| Compound | Symmetry | System | Functional | Remark | Result | experiment |
|---|---|---|---|---|---|---|
| Tl2ZnI4 | P21 | - | GGA-PBE | - | average distance between each I atom and its closest neighbour 2.648 angstrom | - |
| TaMo | Cmmm, orthorhombic | manganese dopant on a molybdenum site (MnMo), 25% Mn doping | LDA | - | density of states N(E) averaged over approximately E_F ± 0.4 eV 0.717 states/eV per atom | - |
| As₂O₃ | Fdd2, orthorhombic | two-dimensional structure, 3-layer | HSE06@PBE | - | theoretical electronic band gap 4.8 eV | bulk As2O3 (phase not stated): band gap = 4.0 eV (approximate value) |
| rutile-type RhO₂ | - | (100) surface plane, t_film = 8.9 Å | GGA-PBEsol | - | γ_surf 1.8 J/m^2 | - |
| In₄SbAs₃ | Cm, monoclinic | - | r²SCAN | - | mean atomic volume 30 Å^3/atom | - |
| WMoN₂ | P6₃/mmc, hexagonal | biaxially strained by +0.75% in the ordered crystal's own (0001) plane | SCAN | - | density of states N(E) averaged over approximately E_F ± 0.4 eV 0.388 states/eV per atom | - |
| Ge₂CSi₃N₈ | Pm, monoclinic | - | SevenNet-l3i5 (machine-learned potential) | - | maximum zone-centre vibrational frequency of the computational cell 1049 cm^-1 | - |
| WMoO₆ | Pmma, orthorhombic | - | GGA-PBEsol | - | mean atomic volume 14 Å^3/atom | - |
| ThCo2As2 | P4/nmm | - | GGA-PBEsol | - | unit cell dimension a 4.134 angstrom; unit cell dimension c 9.240 angstrom; crystal density 10.51 g/cm3; average nearest-neighbor distance 2.493 angstrom; min. internuclear distance 2.323 angstrom | - |
| Zn₂SeS | P4̄m2, tetragonal | neutral selenium vacancy defect (VSe), (001) biaxial strain ε = +2%, 32-atom cell, relative to the pure elements | PBE+D3(BJ) | doubtful: it includes the strain energy of another functional's geometry | E_form 3.5 eV | - |
| Pt₂STe | R3m, rhombohedral | two-dimensional structure, 1-layer-thick film | PET-MAD-S 1.6 (machine-learned potential) | doubtful: it includes the strain energy of another functional's geometry | formation energy -0.3 eV/atom | - |
| MgMnGe | - | (001)-oriented film, film thickness ~13 Å | GGA-PBE | - | vacuum work function 3.0 eV | - |